First-principles data

| Formula | Symmetry | System | Theory | Remark | Result |
|---|---|---|---|---|---|
| Y6Ge3Se2S | C2/m | - | PBEsol | without LO-TO splitting | highest Γ-point phonon frequency 227 cm-1 |
| BaO$_{10}$Si$_{2}$Sr$_{5}$ | Fmm2, no. 42 | - | HSE06 | - | theoretical direct gap E$_{g}$,dir 5.226 eV |
| Au$_{2}$Nb$_{3}$ | I4/mmm, no. 139 | +2.4% biaxial strain in the (001) plane, other dimensions held | MACE-MPA-0 (machine-learned potential) | - | lowest Γ-point phonon frequency excluding acoustic modes (imaginary reported as negative) 77.12 cm-1 |
| GaN$_{2}$Y | P3m1, no. 156 | - | PBEsol | - | lowest Γ-point phonon frequency excluding acoustic modes (imaginary reported as negative) 119.4 cm-1 |
| BeHgS$_{4}$Zn$_{2}$ | I-42m, no. 121 | - | r2SCAN | - | E$_{f}$ -0.85 eV/atom |
| Al$_{2}$C$_{4}$Ti$_{5}$V | P3m1, no. 156 | - | SevenNet-l3i5 (machine-learned potential) | - | E$_{f}$ -0.79 eV/atom |
| Mo2Si | I4/mcm | - | r2SCAN-L | - | DOS near E$_{F}$ (about ±0.4 eV) 0.750 states/eV per atom |
| Sc3Au2Zn3 | P-62m | - | r2SCAN | - | theoretical energy band gap 0.00 eV |
| BaClLuO$_{6}$ | P312, no. 149 | - | r2SCAN | - | theoretical direct gap E$_{g}$,dir 1.722 eV |
| O$_{6}$S$_{2}$Sr | R3, no. 146 | - | rVV10 | - | bulk modulus K 10 GPa |
| AuCa$_{2}$Mg | P4/mmm, no. 123 | - | PBEsol | without LO-TO splitting | highest Γ-point phonon frequency 258 cm-1 |
| GeMg$_{2}$PbSb$_{4}$ | I-4, no. 82 | - | HSE06 | - | E$_{f}$ -0.12 eV/atom |